1. Zn substituting for Mo at the (112)[1-10] symmetric tilt grain boundary in C11b MoSi2, one solute atom per 0.82 nm²: DFT (r2SCAN) (remark: not checked against measurements) solute binding energy at the most stable site relative to a substitutional site in bulk MoSi$_{2}$, negative if bound -1.08 eV